Computed values

We ran DFT-r2SCAN on an O atom (bonded to 2 In and 1 Zn; 3.98 Å from the defect) at an O vacancy (charge +2; the missing O was bonded to 2 In, 1 Ga and 1 Zn; nearest metals Ga at 2.1 Å, In at 2.2 Å, In at 2.7 Å, Zn at 2.9 Å and Ga at 3.1 Å) in low-density a-InGaZnO4 model with ρ = 4.75 g·cm⁻³ (remark: not checked against measurements; a learned potential made the glass; includes a lasting rearrangement of the glass; without the cell's charged background, about 0.2 eV higher per unit of positive charge; with the core hole its sign may differ) and found that its initial-state O 1s binding energy relative to the average for oxygen in the defect-free film is 0.16 eV and its ΔEB(O 1s, initial state) with respect to the same site in the defect-free cell is 0.30 eV.